Calculated properties

According to r²SCAN, hexagonal ordered Mg0.75Zn0.25O (P-6m2) (ε_biax = +1.5% in the (0001) plane) has an out-of-plane strain ε⊥ for the (0001) orientation of -1.054 %.